clean (111) surface of aluminum, surface Al atom (bonded to 9 Al, and to W of the adsorbate; 0.1 Å below the adsorbate-free surface's top heavy atom) beside intact adsorbed WCl5, coverage 0.91 per nm² by r2SCAN+rVV10 (remark: may be in another magnetic state) -> shortest Al-Al bond distance 2.71 Å, longest Al-Al bond distance 3.01 Å, Al–W bond length to the adsorbate 2.59 Å